DFT results

Q: What does DFT-HSE06 give for Vac_V^{0} (6-fold site) in V9W4 [R-3m, rhombohedral] (supercell of 52 atoms, under vanadium-rich conditions) (remark: doubtful: it includes the strain energy of another functional's geometry)?
A: The E_f is 2.88 eV.